First-principles data

According to r²SCAN, monoclinic Ho2IrCu in P21/m, #11 (remark: 4f moments left out) has a magnetic moment of 0.00 Bohr magnetons per atom. At the HSE level, orthorhombic RuP4 (ruthenium tetraphosphide) in C2221, #20 shows a calculated direct gap E_g^dir of 1.97 eV. In the lab, RuP4 (r, CdP4 type, P21/c) shows a band gap of 0.38 eV (powder, 300 to 500 K, thermal gap, twice the resistivity activation energy, resistivity vs temperature). According to r²SCAN with independent particles and HSE06's gap, where absorption reaches 1 per μm, triclinic Ba3Ga4O9 in P-1, #2 (gap: HSE06, wavelength: 589, thickness: 500) (remark: by direct transitions alone, 0.25 eV above the indirect gap) has an E(α = 1 μm⁻¹) of 5.03 eV. At the HSE level, Sr4CdO5 in I4/m shows a calculated direct gap E_g^dir of 3.87 eV.